Computed values

HISS predicts that Ta in an interstitial position in m-hafnium oxide (total magnetic moment 1 μB for q = +2 and 0 μB for q = +1) (remark: the host also self-traps holes; such values missed their lab check) has a classical (Franck-Condon) emission energy for radiative hole capture at charge +1 of 4.07 eV and a vertical photoionization energy for hole emission from charge state +2 of 5.66 eV.